Computed values

Q: What does WC give for cubic Al1 Mn3 Ni4 (space group Im-3m)?
A: The theoretical energy gap is 0.00 eV.

Task: estimate the DFT-LDA result for monoclinic B1 Ga2 Sb3 (space group Cc).
Answer: average Sb nearest-neighbor distance 2.274 Å